First-principles data

According to LAK on r²SCAN geometries, a Ga atom (bonded to 4 O; 2.29 Å from the defect) at interstitial H (charge +1; as a hydroxyl; nearest metals Ga at 2.3 Å, Ga at 2.4 Å, Ga at 2.4 Å, Ga at 2.5 Å and Ga at 2.9 Å) in amorphous Ga2O3 (remark: such values missed their lab check; a learned potential made the glass) has a ⁷¹Ga quadrupole coupling constant (C_Q) of -12.5 MHz. According to HSE06 on r²SCAN geometries, a Ga atom (bonded to 4 O at 1.86 to 1.98 Å) in Ga-Zn-O in the amorphous phase (Ga:Zn at. ratio 2:1) (undefected host, quenched structure no. 4) (remark: such values missed their lab check; a learned potential made the glass; the sign means little, as η is near 1) has a ⁷¹Ga quadrupole coupling constant (C_Q) of -20.2 MHz. At the DFT (r2SCAN) level, a Ga atom (bonded to 4 O; 3.84 Å from the defect) at interstitial H (charge -1; as H on metal; nearest metals Ga at 1.8 Å, In at 1.9 Å, Ga at 2.8 Å, Ga at 3.0 Å and Zn at 3.2 Å) in amorphous indium gallium zinc oxide with an atomic ratio of In:Ga:Zn = 1:4:1 (remark: such values missed their lab check; a learned potential made the glass; usually not the lowest form at this charge) shows a ⁷¹Ga quadrupole coupling constant (C_Q) of -11.4 MHz and an asymmetry parameter η of the electric field gradient tensor of 0.56. According to LAK on r²SCAN geometries, a Ga atom (bonded to 4 O; 3.45 Å from the defect) at an O vacancy holding one H (charge -1; as H on metal; the missing O was bonded to 2 Ga and 1 Zn; nearest metals Ga at 1.2 Å, Ga at 1.8 Å, Zn at 2.1 Å, Ga at 3.4 Å and Ga at 3.7 Å) in amorphous Ga-Zn oxide (Ga:Zn = 1:1) (remark: such values missed their lab check; a learned potential made the glass; metals trap two of the electrons) has a ⁷¹Ga quadrupole coupling constant (C_Q) of 12.1 MHz. According to DFT (r2SCAN), a Ga atom (bonded to 6 O; 3.64 Å from the defect) at interstitial H (charge -1; as a hydroxyl; nearest metals In at 2.4 Å, Ga at 2.6 Å, In at 2.8 Å, Ga at 3.1 Å and Ga at 3.3 Å) in amorphous In-Ga oxide (In:Ga = 1:1) (remark: such values missed their lab check; a learned potential made the glass; metals trap two of the electrons, and in HSE06 such forms are almost never as stable as charge +1) has a ⁷¹Ga quadrupole coupling constant (C_Q) of -23.1 MHz and an asymmetry parameter η of the electric field gradient tensor of 0.21. At the LAK on r²SCAN geometries level, a Ga atom (with a share of the trapped electrons; neighbours O at 1.84, 1.89 and 2.04 Å; H at 2.20 Å; nearest metal Ga at 2.39 Å; 1.92 Å from the defect) at an O vacancy holding one H (charge -1; as H on metal; the missing O was bonded to 3 Ga; nearest metals Ga at 1.9 Å, Ga at 2.0 Å, Ga at 2.5 Å, Ga at 2.9 Å and Zn at 3.0 Å) in amorphous Ga-Zn oxide (Ga:Zn = 5:1) (remark: such values missed their lab check; a learned potential made the glass; metals trap two of the electrons; includes a lasting rearrangement of the glass) shows a ⁷¹Ga quadrupole coupling constant (C_Q) of 40.2 MHz and an asymmetry parameter η of the electric field gradient tensor of 0.65. At the HSE06 on r²SCAN geometries level, a Ga atom (bonded to 4 O; 3.61 Å from the defect) (the lower in coupling of 2 such) at an O vacancy holding two H (charge +2; as one H on metal and a hydroxyl; the missing O was bonded to 4 In; nearest metals In at 2.1 Å, In at 2.2 Å, In at 2.5 Å, In at 2.6 Å and Ga at 3.6 Å) in amorphous In-Ga oxide (In:Ga = 2:1) (remark: such values missed their lab check; a learned potential made the glass) shows a ⁷¹Ga quadrupole coupling constant (C_Q) of 22.6 MHz. At the HSE06 on r²SCAN geometries level, a Ga atom (bonded to 4 O; 3.77 Å from the defect) at interstitial H (charge +1; as a hydroxyl; nearest metals Ga at 2.3 Å, Ga at 2.5 Å, In at 2.5 Å, Ga at 2.6 Å and Ga at 3.0 Å) in In-Ga-O in the amorphous phase (In:Ga at. ratio 1:5) (remark: such values missed their lab check; a learned potential made the glass) shows a ⁷¹Ga quadrupole coupling constant (C_Q) of -18.9 MHz. At the HSE06 on r²SCAN geometries level, a Ga atom (bonded to 5 O at 1.86 to 2.05 Å) in amorphous In-Ga oxide (In:Ga = 1:2) (defect-free, quenched sample 6) (remark: such values missed their lab check; a learned potential made the glass) shows a ⁷¹Ga quadrupole coupling constant (C_Q) of 22.9 MHz. At the LAK on r²SCAN geometries level, a Ga atom (bonded to 4 O; 3.46 Å from the defect) at an O vacancy holding two H (charge 0; as two H on metals; the missing O was bonded to 3 In and 1 Ga; nearest metals In at 2.1 Å, Ga at 2.2 Å, In at 2.4 Å, In at 2.4 Å and Ga at 3.7 Å) in amorphous indium gallium zinc oxide with an atomic ratio of In:Ga:Zn = 3:2:1 (remark: such values missed their lab check; a learned potential made the glass) shows a ⁷¹Ga quadrupole coupling constant (C_Q) of -11.4 MHz. According to HSE06 on r²SCAN geometries, a Ga atom (bonded to 4 O; 3.22 Å from the defect) at an O vacancy with one H 2.7 Å away (charge -1; as H on metal; the missing O was bonded to 2 In and 1 Zn; the metals nearest to the vacant site are Zn at 1.7 Å, In at 1.7 Å, In at 2.3 Å, Zn at 3.2 Å and In at 3.3 Å) in amorphous InGaZnO<sub>4</sub> with a low mass density of 5.53 g cm⁻³ (remark: such values missed their lab check; a learned potential made the glass; metals trap two of the electrons, and in HSE06 such forms are almost never as stable as charge +1; the sign means little, as η is near 1) has a ⁷¹Ga quadrupole coupling constant (C_Q) of 16.7 MHz. According to LAK on r²SCAN geometries, a Ga atom (bonded to 4 O; 2.89 Å from the defect) at an O vacancy holding two H (charge +2; as one H on metal and a hydroxyl; the missing O was bonded to 2 Ga and 1 Zn; nearest metals Ga at 1.8 Å, Ga at 1.9 Å, Zn at 2.6 Å, Zn at 3.2 Å and Ga at 3.4 Å) in amorphous indium gallium zinc oxide with an atomic ratio of In:Ga:Zn = 1:3:6 (remark: such values missed their lab check; a learned potential made the glass) has a ⁷¹Ga quadrupole coupling constant (C_Q) of 20.2 MHz. According to LAK on r²SCAN geometries, a Ga atom (bonded to 5 O; 2.99 Å from the defect) at interstitial H (charge +1; as a hydroxyl; nearest metals Ga at 2.4 Å, Ga at 2.5 Å, In at 2.7 Å, Ga at 2.9 Å and Ga at 3.0 Å) in amorphous indium gallium zinc oxide with an atomic ratio of In:Ga:Zn = 2:3:1 (remark: such values missed their lab check; a learned potential made the glass) has a ⁷¹Ga quadrupole coupling constant (C_Q) of 19.1 MHz. According to DFT (r2SCAN), a Ga atom (bonded to 4 O at 1.83 to 1.95 Å) in amorphous Ga-Zn oxide (Ga:Zn = 1:2) (defect-free, quenched sample 7) (remark: such values missed their lab check; a learned potential made the glass; the sign means little, as η is near 1) has a ⁷¹Ga quadrupole coupling constant (C_Q) of -12.4 MHz and an asymmetry parameter η of the electric field gradient tensor of 0.96. At the HSE06 on r²SCAN geometries level, a Ga atom (bonded to 4 O; 3.67 Å from the defect) at interstitial H (charge -1; as a hydroxyl; nearest metals In at 2.5 Å, In at 2.5 Å, Zn at 2.5 Å, In at 2.8 Å and In at 3.0 Å) in amorphous indium gallium zinc oxide with an atomic ratio of In:Ga:Zn = 4:1:1 (remark: such values missed their lab check; a learned potential made the glass; metals trap two of the electrons, and in HSE06 such forms are almost never as stable as charge +1; includes a lasting rearrangement of the glass) shows a ⁷¹Ga quadrupole coupling constant (C_Q) of 21.7 MHz. According to HSE06 on r²SCAN geometries, a Ga atom (with a share of the trapped electrons; neighbours O at 1.91, 1.93 and 1.95 Å; nearest metal Zn at 2.52 Å; 2.56 Å from the defect) at interstitial H (charge -1; as a hydroxyl; nearest metals Zn at 2.4 Å, Ga at 2.6 Å, Zn at 2.6 Å, Ga at 2.7 Å and Zn at 2.8 Å) in amorphous indium gallium zinc oxide with an atomic ratio of In:Ga:Zn = 1:1:4 (remark: such values missed their lab check; a learned potential made the glass; the structure isn't a minimum in HSE06; it may ionize in a larger cell; metals trap two of the electrons, and in HSE06 such forms are almost never as stable as charge +1; includes a lasting rearrangement of the glass) has a ⁷¹Ga quadrupole coupling constant (C_Q) of -28.3 MHz and an asymmetry parameter η of the electric field gradient tensor of 0.45. At the DFT (r2SCAN) level, a Ga atom (bonded to 5 O; 3.77 Å from the defect) at interstitial H (charge -1; as a hydroxyl; nearest metals Zn at 2.5 Å, Zn at 2.5 Å, In at 2.7 Å, Ga at 2.7 Å and Zn at 3.2 Å) in amorphous In-Ga-Zn oxide (In:Ga:Zn = 2:1:3) (remark: such values missed their lab check; a learned potential made the glass; it may ionize in a larger cell; metals trap two of the electrons, and in HSE06 such forms are almost never as stable as charge +1) shows a ⁷¹Ga quadrupole coupling constant (C_Q) of 6.3 MHz and an asymmetry parameter η of the electric field gradient tensor of 0.65. At the HSE06 on r²SCAN geometries level, a Ga atom (bonded to 4 O; 3.81 Å from the defect) at an O vacancy holding one H (charge +1; as H on metal; the missing O was bonded to 1 Ga and 3 Zn; nearest metals Zn at 1.8 Å, Zn at 1.8 Å, Zn at 2.2 Å, Ga at 2.7 Å and Zn at 3.3 Å) in amorphous indium gallium zinc oxide with an atomic ratio of In:Ga:Zn = 1:1:2 (remark: such values missed their lab check; a learned potential made the glass; the sign means little, as η is near 1) shows a ⁷¹Ga quadrupole coupling constant (C_Q) of -19.5 MHz. According to LAK on r²SCAN geometries, a Ga atom (with a share of the trapped electrons; neighbours O at 1.85, 1.89 and 2.00 Å; nearest metal Ga at 2.56 Å; 1.57 Å from the defect) at an O vacancy (charge 0; the missing O was bonded to 1 In, 2 Ga and 1 Zn; nearest metals Ga at 1.6 Å, Ga at 1.6 Å, In at 2.2 Å, Zn at 2.4 Å and In at 3.7 Å) in amorphous indium gallium zinc oxide with an atomic ratio of In:Ga:Zn = 2:1:1 (remark: such values missed their lab check; a learned potential made the glass) has a ⁷¹Ga quadrupole coupling constant (C_Q) of -20.5 MHz and an asymmetry parameter η of the electric field gradient tensor of 0.81. According to HSE06 on r²SCAN geometries, a Ga atom (bonded to 4 O; 3.35 Å from the defect) (the lower in coupling of 2 such) at interstitial H (charge -1; as H on metal; nearest metals Ga at 1.8 Å, In at 1.9 Å, Ga at 3.1 Å, Ga at 3.3 Å and Ga at 3.3 Å) in amorphous indium gallium zinc oxide with an atomic ratio of In:Ga:Zn = 1:3:2 (remark: such values missed their lab check; a learned potential made the glass; usually not the lowest form at this charge; includes a lasting rearrangement of the glass) has a ⁷¹Ga quadrupole coupling constant (C_Q) of -16.5 MHz.